transition structure for formation of HfHCl3 and SiCl(CH3)3 via gas-phase ligand exchange of HfCl4 with SiH(CH3)3, on the S = 0 spin surface by ωB97X-D3(BJ) => length of the breaking Hf–Cl bond 2.52 angstrom, Hf-Cl Mayer bond order (breaking bond) 0.61, length of the breaking Si–H bond 1.78 angstrom, Si-H Mayer bond order (breaking bond) 0.35, r_Hf–H (forming bond) 1.88 angstrom, Mayer bond index for the forming Hf-H bond 0.56
gaseous HfCl2Br2, name: dibromodichlorohafnium by ωB97X-D3(BJ) => centre-to-ligand Hf–Cl distance 2.312 angstrom, centre-to-ligand Hf–Br distance 2.458 angstrom, angle Br-Hf-Br 109 °, Br–Hf–Cl valence angle 110 °, angle Cl-Hf-Cl 109 °
the gas-phase insertion HfCl4 + SiF2 → Hf(SiClF2)Cl3 by ωB97X-D3(BJ) => reacting Hf-Cl bond length in reactant 1 2.31 angstrom, Hf–Cl Mayer bond order in the first reactant (reacting bond) 1.17, q(Hf) (Hirshfeld, reactant 1) 0.66 e
gaseous HfCl3(OMe), name: trichloro(methoxo)hafnium by ωB97X-D3(BJ) => centre-to-ligand Hf–Cl distance 2.340 angstrom, hafnium–oxygen distance 1.873 angstrom, angle Cl-Hf-Cl 110 °, minimum bond angle θ(Cl–Hf–O) 108 °, largest Cl–Hf–O bond angle 109 °
gas-phase reaction HfI4 + SiCl(OSiH3)3 → HfClI3 + SiI(OSiH3)3, second reactant: a molecular model of a chloride; surface modeled: silica by ωB97X-D3(BJ) => r(Hf–Cl) for the bond formed in the first product 2.31 angstrom, MBO(Hf–Cl) for the new bond in the first product 1.20, q_Hirshfeld(Hf) in product 1 0.45 e, d(Si–I) of the new bond in the second product 2.43 angstrom, Mayer bond index for the Si-I bond formed in the second product 1.07, net charge on the second product's reaction-site silicon from Hirshfeld population analysis 0.53 e
gaseous HfCl2(OMe)2⁺, doublet, cation of: dichlorodimethoxohafnium by ωB97X-D3(BJ) => centre-to-ligand Hf–Cl distance 2.303 angstrom, shortest Hf–O bond length (central atom to ligand) 1.854 angstrom, longest Hf–O distance from the central atom to a ligand 2.166 angstrom, angle Cl-Hf-Cl 115 °, minimum bond angle θ(Cl–Hf–O) 102 °, largest Cl–Hf–O bond angle 115 °
transition state for HfCl4 + Si(CH3)(OSiH3)3 → Hf(CH3)Cl3 + SiCl(OSiH3)3 in the gas phase, singlet path; second reactant: a molecular model of a methyl; surface modeled: a low-k organosilicate by ωB97X-D3(BJ) (remark: another of the model's groups binds in the highest saddle, which may lie too low) => length of the breaking Hf–Cl bond 2.80 angstrom, Hf-Cl Mayer bond order (breaking bond) 0.30, length of the breaking Si–C bond 2.41 angstrom, Si-C Mayer bond order (breaking bond) 0.41, r_Hf–C (forming bond) 2.31 angstrom, Mayer bond index for the forming Hf-C bond 0.75
transition state of the gas-phase reaction HfCp2Cl2 + SiH(OSiH3)3 → HfHCp2Cl + SiCl(OSiH3)3, singlet path; second reactant: a molecular model of a hydride; surface modeled: silica by ωB97X-D3(BJ) => length of the breaking Hf–Cl bond 2.80 angstrom, Hf-Cl Mayer bond order (breaking bond) 0.31, length of the breaking Si–H bond 2.17 angstrom, Si-H Mayer bond order (breaking bond) 0.17, r_Hf–H (forming bond) 1.86 angstrom, Mayer bond index for the forming Hf-H bond 0.72
gaseous HfCl(OH)2⁺, singlet, cation of: chlorodihydroxohafnium by ωB97X-D3(BJ) => hafnium–chlorine distance 2.288 angstrom, centre-to-ligand Hf–O distance 1.863 angstrom, minimum bond angle θ(Cl–Hf–O) 112 °, largest Cl–Hf–O bond angle 113 °, angle O-Hf-O 114 °
transition state of the gas-phase reaction HfCpCl3 + cyclo[NHSiH2NHSiH2] → Hf(cyclo[NSiH2NHSiH2])CpCl2 + HCl, singlet path; second reactant: a molecular model of a silazane ring of two Si; surface modeled: silicon nitride by ωB97X-D3(BJ) => length of the breaking Hf–Cl bond 3.42 angstrom, Hf-Cl Mayer bond order (breaking bond) 0.23, length of the breaking H–N bond 1.33 angstrom, H-N Mayer bond order (breaking bond) 0.31, r_Hf–N (forming bond) 2.10 angstrom, Mayer bond index for the forming Hf-N bond 0.79